Cs₃RuF₇ in P4/mbm by r2SCAN meta-GGA → site moments (Ru) 1.18 μB
RbAuUSe₃ in Cmcm by r²SCAN+rVV10 → site moments (Au) -0.04 μB, site moments (U) 2.04 μB